Q: What does r2SCAN+rVV10 give for a substrate-free film of 6 cation layers cut parallel to (10$\bar{1}$0) from a wurtzite-type GaN crystal (P63mc) (2×1 cell, bare, doped with 1 Al for Ga per 33 Å² cell, dopants in the middle layers) (remark: not checked against measurements; the k-mesh can miss a band edge)?
A: The ionisation energy (mean of both faces) is 5.94 eV, the electron affinity (mean of both faces) is 3.92 eV and the calculated band gap (counting any surface states) is 2.02 eV.

Task: estimate the r2SCAN+rVV10 result for a vacuum-separated ZrO$_{2}$ (111) slab containing 5 cation planes and constructed from the non-centrosymmetric orthorhombic structure (space group Pca2_1) (polar axis c, with 1 × (3 O replaced by 2 N) on each face per 46 Å² cell) (remark: the same calculation in HSE06 missed its lab check; the k-mesh can miss a band edge).
Answer: ionisation energy (from the bulk band edge, polarization's positive face) 5.98 eV

Task: estimate the r2SCAN+rVV10 result for an unsupported 6-cation-layer Hf$_{0.5}$Zr$_{0.5}$O$_{2}$ (010) slab cleaved from the monoclinic P21/c phase (Hf and Zr in alternate planes, at +3% biaxial strain, bare) (remark: the same calculation in HSE06 missed its lab check; the k-mesh can miss a band edge).
Answer: ionisation energy (from the bulk band edge, mean of both faces) 8.16 eV

Task: estimate the one-shot HSE06 on r2SCAN+rVV10 orbitals and geometries result for a free-standing (101) film of 6 cation layers cut from tetragonal (P42/nmc) Hf0.5Zr0.5O2 (indexed on a 3.6 × 3.6 × 5.2 Å cell, Hf and Zr in alternate planes, bare, doped with 1 Ta for Hf and 1 N for O per 45 Å² cell, dopants in the outermost cation layer) (remark: not checked against measurements; the doped film is only metastable; the k-mesh can miss a band edge).
Answer: ionisation energy (face near the dopants) 7.60 eV, ionisation energy (far face) 7.36 eV, electron affinity (face near the dopants) 2.49 eV, electron affinity (far face) 2.25 eV and calculated band gap (counting any surface states) 5.11 eV

Q: What does one-shot HSE06 on r2SCAN+rVV10 orbitals and geometries give for a substrate-free film of 8 cation planes cut parallel to (100) from a halite-type ZnO crystal (Fm-3m) (2×2 cell, with 2 H2O taken up on each face per 36 Å² cell) (remark: this method missed its lab check; sensitive to the arrangement of H; the k-mesh can miss a band edge)?
A: The ionisation energy (from the bulk band edge, mean of both faces) is 6.19 eV.

Task: estimate the r2SCAN+rVV10 result for a free-standing (101) film of 6 cation layers cut from tetragonal (P42/nmc) ZrO2 (indexed on a 3.6 × 3.6 × 5.2 Å cell, bare, doped with 1 Be for Zr and 1 O vacancy per 45 Å² cell, dopants in the middle layers) (remark: not checked against measurements; the doped film is only metastable; the k-mesh can miss a band edge).
Answer: ionisation energy (face with the higher vacuum level) 7.15 eV, ionisation energy (face with the lower vacuum level) 6.85 eV, electron affinity (face with the higher vacuum level) 2.95 eV, electron affinity (face with the lower vacuum level) 2.65 eV and calculated band gap (counting any surface states) 4.20 eV

Task: estimate the r2SCAN+rVV10 result for an unsupported (101) thin film of I41/amd anatase TiO$_{2}$ with a thickness of 6 metal-atom layers (2×1 cell, bare, doped with 1 Si for Ti per 39 Å² cell, dopants in the outermost cation layer) (remark: not checked against measurements; the k-mesh can miss a band edge).
Answer: ionisation energy (face near the dopants) 7.89 eV, ionisation energy (far face) 7.71 eV, electron affinity (face near the dopants) 5.27 eV, electron affinity (far face) 5.09 eV and calculated band gap (counting any surface states) 2.62 eV

Q: What does one-shot HSE06 on r2SCAN+rVV10 orbitals and geometries give for a substrate-free film of 10 cation layers cut parallel to (11$\bar{2}$0) from a wurtzite-type GaN crystal (P63mc) (with 3 H2O taken up on each face per 29 Å² cell) (remark: this method missed its lab check; sensitive to the arrangement of H; the k-mesh can miss a band edge)?
A: The ionisation energy (from the bulk band edge, mean of both faces) is 6.23 eV.

Task: estimate the r2SCAN+rVV10 result for a free-standing (101) film of 6 cation layers cut from tetragonal (P42/nmc) ZrO2 (indexed on a 3.6 × 3.6 × 5.2 Å cell, 1×2 cell, bare, doped with 2 Al for Zr and 1 O vacancy per 91 Å² cell, dopants in the second cation layer) (remark: not checked against measurements; includes a move of the O vacancy to the surface; the k-mesh can miss a band edge).
Answer: ionisation energy (face near the dopants) 6.79 eV, ionisation energy (far face) 7.31 eV, electron affinity (face near the dopants) 2.32 eV, electron affinity (far face) 2.85 eV and calculated band gap (counting any surface states) 4.46 eV

Task: estimate the one-shot HSE06 on r2SCAN+rVV10 orbitals and geometries result for a free-standing 4-cation-layer (0001) slab of hexagonal P-3m1 La$_{2}$O$_{3}$ (indexed on a 3.9 × 3.9 × 6.1 Å cell, 2×2 cell, with 1 × (O replaced by 2 F) on each face per 53 Å² cell) (remark: this method missed its lab check; it may have no barrier to the lower form; only metastable; the k-mesh can miss a band edge).
Answer: ionisation energy (from the bulk band edge, face with the higher vacuum level) 6.47 eV and ionisation energy (from the bulk band edge, face with the lower vacuum level) 6.40 eV

Q: What does r2SCAN+rVV10 give for a vacuum-separated Hf$_{0.5}$Zr$_{0.5}$O$_{2}$ (001) slab containing 6 cation planes and constructed from the non-centrosymmetric orthorhombic structure (space group Pca2_1) (polar axis c, Hf and Zr in alternate planes, 1×2 cell, with 2 × (OH⁻ added on the positive face and H⁺ added on the negative face), doped with 1 Be for Hf and 1 O vacancy per 53 Å² cell, dopants in the middle layers) (remark: not checked against measurements; the doped film is only metastable; sensitive to the arrangement of H; the k-mesh can miss a band edge)?
A: The ionisation energy (polarization's positive face) is 7.12 eV, the ionisation energy (polarization's negative face) is 5.40 eV, the electron affinity (polarization's positive face) is 3.41 eV, the electron affinity (polarization's negative face) is 1.68 eV and the calculated band gap (counting any surface states) is 3.72 eV.

Task: estimate the r2SCAN+rVV10 result for an unsupported (110) slab of rutile SnO$_{2}$ (space group P42/mnm) containing 4 cation layers (2×1 cell, with 2 NH3 taken up on each face per 43 Å² cell) (remark: the same calculation in HSE06 missed its lab check; sensitive to the arrangement of H; the k-mesh can miss a band edge).
Answer: ionisation energy (from the bulk band edge, mean of both faces) 5.59 eV

Q: What does one-shot HSE06 on r2SCAN+rVV10 orbitals and geometries give for an unsupported 6-cation-layer ZrO$_{2}$ (001) slab cleaved from the monoclinic P21/c phase (2×1 cell, bare, doped with 2 Sc for Zr and 1 O vacancy per 54 Å² cell, dopants in the outermost cation layer) (remark: not checked against measurements; the k-mesh can miss a band edge)?
A: The ionisation energy (face near the dopants) is 8.12 eV, the ionisation energy (far face) is 8.85 eV, the electron affinity (face near the dopants) is 2.66 eV, the electron affinity (far face) is 3.40 eV and the calculated band gap (counting any surface states) is 5.46 eV.

Task: estimate the one-shot HSE06 on r2SCAN+rVV10 orbitals and geometries result for a freestanding (210) film of orthorhombic TiO$_{2}$ (brookite, space group Pbca) with a thickness of 4 cation layers (indexed on a 9.2 × 5.4 × 5.1 Å cell, with 7 H2O taken up on each face per 73 Å² cell) (remark: this method missed its lab check; some molecules are loosely bound and turn easily; sensitive to the arrangement of H; the k-mesh can miss a band edge).
Answer: ionisation energy (from the bulk band edge, mean of both faces) 7.44 eV

Q: What does r2SCAN+rVV10 give for a free-standing (100) film of 6 cation layers cut from polar orthorhombic (Pca21) ZrO2 (polar axis c, 1×2 cell, bare, doped with 1 Sn for Zr per 51 Å² cell, dopants in the outermost cation layer) (remark: not checked against measurements; the doped film is only metastable; the k-mesh can miss a band edge)?
A: The ionisation energy (face near the dopants) is 7.48 eV, the ionisation energy (far face) is 7.58 eV, the electron affinity (face near the dopants) is 4.07 eV, the electron affinity (far face) is 4.17 eV and the calculated band gap (counting any surface states) is 3.41 eV.

Task: estimate the one-shot HSE06 on r2SCAN+rVV10 orbitals and geometries result for a (100)-oriented freestanding β-Ga$_{2}$O$_{3}$ (C2/m) film 6 cation layers thick (indexed on a 12.2 × 3.0 × 5.8 Å cell, 2×1 cell, bare, doped with 1 In for Ga per 35 Å² cell, dopants in the second cation layer) (remark: not checked against measurements; the k-mesh can miss a band edge).
Answer: ionisation energy (face near the dopants) 8.02 eV, ionisation energy (far face) 8.18 eV, electron affinity (face near the dopants) 4.10 eV, electron affinity (far face) 4.27 eV and calculated band gap (counting any surface states) 3.92 eV